Computed values

Task: estimate the r²SCAN+rVV10 with HSE06 band edges result for P21/m Ir4Si5(001) on I-42m Cu2CdSiTe4(001) (remark: this method failed a lab check: a barrier's change between two metals on one substrate).
Answer: Schottky barrier height for electrons 0.29 eV and Schottky barrier height for holes 0.85 eV

Q: What does r²SCAN give for a Sc5Si3 contact on Ge(110)?
A: The interfacial energy γ is -0.59 J/m².

Q: What does r²SCAN+rVV10 give for α-Al(111) grown on hexagonal ZnS(0001)A [4H polytype] (remark: this method failed a lab check: work of separation)?
A: The separation work is 1.04 J/m².

Q: What does a dielectric-dependent hybrid+SOC give for La0.5Bi0.5InO3/Ba0.5Pb0.5ZrO3 on Ba0.5Pb0.5ZrO3(001) (remark: this method failed a lab check: barrier for electrons)?
A: The conduction band offset E_c(second layer) − E_c(first layer) is 0.234 eV.

Q: What does r²SCAN+rVV10 give for C15 YRh2(110) grown on η′-Cu6Sn5(001)?
A: The separation work is 2.96 J/m², the d_min (film–substrate) is 2.47 angstrom and the ΔΦ (film relative to the substrate) is -0.33 eV.

Q: What does r²SCAN+rVV10 with HSE06 band edges give for a film of Ni(001) on LiAlO2(100)?
A: The Schottky barrier height for electrons is 2.71 eV.

Q: What does r²SCAN+rVV10 give for I41/amd YPO4(100) on Fm-3m HfO2(111)?
A: The separation work is 1.48 J/m², the d_min (film–substrate) is 2.12 angstrom and the interface dipole barrier is 0.32 eV.

Task: estimate the r²SCAN+rVV10 with HSE06 band edges result for orthorhombic BaGeO3(001)/rhombohedral LaCuO2(11-20).
Answer: valence band offset E_v(film) − E_v(substrate) -2.38 eV and conduction band offset E_c(film) − E_c(substrate) -0.70 eV

Task: estimate the r²SCAN result for a Ba3Zr/a-HfO2 gate stack (remark: a learned potential made the glass; this method failed a lab check: effective work function on HfO₂).
Answer: effective metal work function 3.256 eV

Q: What does r²SCAN+rVV10 with HSE06 band edges give for antifluorite Rh2P(100) deposited on tetragonal CaHI(001) (remark: this method failed a lab check: a barrier's change between two metals on one substrate)?
A: The Schottky barrier height for electrons is 1.07 eV and the Schottky barrier height for holes is 2.84 eV.

Task: estimate the r²SCAN result for a CaAl2 contact on Si(001).
Answer: interfacial energy γ 0.68 J/m²

Task: estimate the HSE06+SOC result for the Al0.0625Ga0.9375P–Al0.5Ga0.5P heterointerface (substrate: Al0.5Ga0.5P(001)).
Answer: conduction band offset E_c(second layer) − E_c(first layer) -0.239 eV, valence band offset E_v(first layer) − E_v(second layer) 0.272 eV, theoretical band gap E_g of the first layer 2.200 eV and theoretical band gap E_g of the second layer 2.233 eV

Task: estimate the r²SCAN+rVV10 result for cubic YMg(111) grown on cubic ZrO2(111).
Answer: d_min (film–substrate) 2.00 angstrom and interface dipole barrier 0.00 eV

Task: estimate the r²SCAN+rVV10 result for hexagonal InGaO3(11-20) grown on tetragonal Ba3In2O6(001).
Answer: separation work 2.02 J/m², d_min (film–substrate) 2.02 angstrom and interface dipole barrier 2.37 eV

Task: estimate the r²SCAN+rVV10 with HSE06 band edges result for F-43m ScPdSb(110) on Pnma NdScO3(100) (remark: 4f levels left out).
Answer: valence band offset E_v(film) − E_v(substrate) 3.85 eV and conduction band offset E_c(film) − E_c(substrate) -1.87 eV

Q: What does HSE06+SOC give for the In0.375Ga0.625As–In0.5625Al0.4375As0.4375P0.5625 heterointerface (substrate: GaAs0.5625Sb0.4375(110))?
A: The conduction band offset E_c(second layer) − E_c(first layer) is 0.583 eV, the valence band offset E_v(first layer) − E_v(second layer) is 0.443 eV, the theoretical band gap E_g of the first layer is 0.665 eV and the theoretical band gap E_g of the second layer is 1.690 eV.

Task: estimate the r²SCAN+rVV10 result for β′-NbRu(101) grown on hexagonal MoTe2(0001).
Answer: d_min (film–substrate) 2.61 angstrom and interface dipole barrier 0.26 eV

Q: What does r²SCAN with HSE06's opening give for a-SiO2/largely crystalline HfO2 with a layer of (Tm,C)O_x, Tm:C = 75:25 (remark: a learned potential made the glass; 4f levels left out)?
A: The theoretical electronic band gap of the slab model is 4.834 eV.

Task: estimate the r²SCAN with HSE06 band edges result for a Tc3Pt/a-ZrO2 gate stack (remark: a learned potential made the glass; doubtful).
Answer: Schottky barrier height for holes 3.458 eV

Q: What does r²SCAN with HSE06 band edges give for a TaPt2 contact on InP(110) (remark: this method failed its lab check)?
A: The Schottky barrier height for electrons is 0.16 eV and the Schottky barrier height for holes is 1.18 eV.

Task: estimate the r²SCAN+rVV10 result for cubic ZrC(100) grown on tetragonal LaOF(001).
Answer: d_min (film–substrate) 2.19 angstrom and interface dipole barrier 0.02 eV

Q: What does r²SCAN+rVV10 with dielectric-dependent hybrid r²SCAN band edges give for tetragonal CdGeAs2(101)/tetragonal CuInSe2(101), coincidence cell 2 (remark: this method missed its lab check)?
A: The valence band offset E_v(film) − E_v(substrate) is 0.61 eV and the conduction band offset E_c(film) − E_c(substrate) is 0.29 eV.

Q: What does r²SCAN+rVV10 give for monoclinic NbSe3(10-1) grown on cubic Si(111)?
A: The d_min (film–substrate) is 2.40 angstrom.

Task: estimate the r²SCAN+rVV10 result for rhombohedral TiNb3O6(10-11) grown on pyrochlore La2Zr2O7(110).
Answer: separation work 1.13 J/m², d_min (film–substrate) 1.87 angstrom and interface dipole barrier 0.88 eV